r²SCAN gives a V_N–H pair near the Si3N4/Al0.25Ga0.75N heterointerface on the polar faces (1.4 Å inside Al0.25Ga0.75N from interface 1, where its (0001) metal face meets Si3N4) (remark: one site in one model; the passivant doesn't stay bonded at the defect; its depth differs with its charge; not checked against measurements) a H binding energy (positive if bound) relative to interstitial H 5.8 Å into Al0.25Ga0.75N, Fermi level at the Al0.25Ga0.75N VBM of 0.50 eV and a binding energy of H (positive for bound) referenced to the H interstitial 5.8 Å deep in Al0.25Ga0.75N, E_F at midgap of Al0.25Ga0.75N of 0.67 eV.